First-principles data

Calculations on SrMgBr2 (R-3m) with r2SCAN yield a crystal density of 2.310 g/cm3, a ⟨dNN⟩ of 3.301 angstrom, a cell length a of 4.442 angstrom, a c-axis length of 34.30 angstrom and a mean distance between the magnesium site and the 2 closest atoms of 4.083 angstrom.

With SCAN, we obtain for RuAl7 (P2/m) a DOS within ~0.2 eV of EF of 0.360 states/eV per atom.

With r2SCAN, we obtain for tetragonal TaScO4 (#109) a lowest zone-centre optic mode frequency (negative when imaginary) of 99.29 cm-1, an average κL at 300 K of 9.818 W m⁻¹ K⁻¹, a lattice contribution to the thermal conductivity normal to the c axis at 300 K of 9.314 W m⁻¹ K⁻¹, a c-axis κ_lat at 300 K of 10.82 W m⁻¹ K⁻¹ and an average lattice thermal conductivity of the isotopically pure crystal at 300 K of 9.820 W m⁻¹ K⁻¹.

Calculations on tetragonal CdMgTe2 (#115) with PBEsol yield an atomic volume of 33.8 Å^3/atom.

Calculations on tetragonal PbZr4Y4Sb3 (#107) with r2SCAN yield an atomic volume of 25.9 Å^3/atom.

With PBEsol, we obtain for Cd2Zn3S4Se (I-4m2) a C13 of 59.00 GPa, a C33 of 92.44 GPa, a C44 of 30.34 GPa, a Poisson's ratio (Hill) of 0.343, a polycrystalline P-wave velocity of 4.596 km s⁻¹ and a polycrystalline transverse sound velocity of 2.247 km s⁻¹.

Calculations on Ti2SiGe3 (C2) with LDA yield a DOS within ~0.2 eV of EF of 0.374 states/eV per atom.

Calculations on monoclinic ZrHf5Mg3N3 (#8) with PET-OMAD-S (machine-learned potential) yield an isotropic shear modulus μ (Hill approximation) of 61.79 GPa, a Young's modulus (Voigt–Reuss–Hill average) of 154.8 GPa, a Γ-point frequency of the computational cell's topmost phonon branch of 525.2 cm-1, a Poisson's ratio (Hill) of 0.253, a polycrystalline P-wave velocity of 4.551 km s⁻¹ and a polycrystalline transverse sound velocity of 2.617 km s⁻¹.

With PBEsol, we obtain for tetragonal Al2AgCuTe4 (#82) a bulk modulus B of 54 GPa.

Calculations on CsTlIn2Cl4 (P2/m) with r2SCAN (remark: doubtful) yield an effective mass of electrons of 0.46 m_0.

With r²SCAN+SOC, we obtain for Pt2AuCu5 (I4/mmm) a heat of formation of -0.11 eV per atom.

Calculations on orthorhombic SrO3 (#41) (under 10 GPa) with r2SCAN yield an atomic volume of 12.6 Å^3/atom.

Calculations on N4S5 (P21) with rVV10 (remark: without LO-TO splitting) yield a top zone-centre optical mode of 1416 cm-1.

With SG4, we obtain for orthorhombic Ga2AlZn3Y6 (#71) a heat of formation of -0.49 eV per atom.

Calculations on tetragonal Cd3Ir2Fe (#123) with BEEF-vdW (remark: not the ground state) yield an atomic volume of 17.3 Å^3/atom.

With r2SCAN, we obtain for Ca3Cu2 (P-3m1) a c-axis resistivity scaling figure of merit (ρ0λ) of 12.69 10⁻¹⁶ Ω m².

Calculations on cubic SnAlPt (#216) with PET-OMat-S (machine-learned potential) yield a bulk modulus B of 105 GPa.

With vdW-DF, we obtain for monoclinic ZnCdCa2Se2S2 (#5) a heat of formation of -1.40 eV per atom.

With PBEsol, we obtain for hexagonal Mn3Ir3CrV (#187) (uniaxial ε_[11-20] = +2%, ε⊥ = 0) (remark: doubtful: the cells may be in different spin or electronic states, so their differences needn't come from the stated change) a lowest zone-centre optic mode frequency (negative when imaginary) of 93.21 cm-1.

With TPSSh, we obtain for rhombohedral AgK2Cs3Sb2 (#166) (-1.5% (0001) biaxial strain) a computed smallest valence-to-conduction band gap at the same k-point of 1.982 eV, an energy relative to the unstrained structure of 2.353 meV per atom and an avg. in-plane stress (+ = tension) of -0.564 GPa.

Calculations on cubic Ta3S (#223) with OFR2 yield a DOS within ~0.4 eV of EF of 0.477 states/eV per atom.

Calculations on trigonal MoRbTeO6 (#149) (-0.5% uniaxial strain parallel to [0001]) with PBEsol yield a DOS within ~0.2 eV of EF of 0.193 states/eV per atom, an energy relative to the unstrained structure of 0.041 meV per atom and a uniaxial stress σ (positive in tension) of -0.162 GPa.

Calculations on tetragonal In5RhLa (#123) with HISS+SOC yield a DOS within ~0.2 eV of EF of 0.287 states/eV per atom.

With vdW-DF-cx, we obtain for hexagonal MnCd2S3 (#186) (in the Cd2ZnS3 lattice) a largest atomic spin magnetic moment of 4.605 Bohr magnetons.

In the lab, InAgTe2 (chalcopyrite, I-42d) shows a thermal conductivity of 1.55 W/(m K). With PBEsol, we obtain for tetragonal InAgTe2 (#115) (remark: doubtful: two programs disagree under PBEsol) a lattice contribution to the thermal conductivity normal to the c axis at 300 K of 3.090 W m⁻¹ K⁻¹ and a c-axis κ_lat at 300 K of 2.821 W m⁻¹ K⁻¹.

Calculations on cubic MnNi4Ge3 (#229) with r2SCAN (remark: not the ground state) yield an atomic volume of 12.2 Å^3/atom.

Calculations on monoclinic Sr3Ba3P3ICl2 (#8) with LDA (remark: doubtful: it includes the strain energy of another functional's geometry) yield a heat of formation of -1.68 eV per atom.

With LDA (VWN), we obtain for triclinic SnGaAuZr (#2) a computed bandgap of 0.00 eV.

Calculations on monoclinic WScN3 (#11) with r2SCAN yield a computed bandgap of 1.44 eV.

Calculations on trigonal WTa2SiC4 (#156) (+0.8% (0001) biaxial strain) with r²SCAN+SOC yield an atomic volume of 12.9 Å^3/atom.

With HSE06, we obtain for rhombohedral Sn2Si3Ge5 (#160) a computed smallest valence-to-conduction band gap at the same k-point of 0.380 eV and a directionally averaged hole effective mass (harmonic mean) of 0.109 m_0.

Experimentally, unstrained ScRbO2 (β, P63/mmc) has a = 3.25, c = 12.79 Å (X-ray diffraction). With r2SCAN, we obtain for hexagonal ScRbO2 (#194) (-2% uniaxial strain parallel to [1-100]) a cell length a of 3.206 angstrom, a c-axis length of 12.82 angstrom, a crystal density of 4.666 g/cm3, a ⟨dNN⟩ of 2.305 angstrom, a smallest first-neighbour distance of oxygen of 2.134 angstrom and a longest O bond length in the first coordination shell of 2.164 angstrom.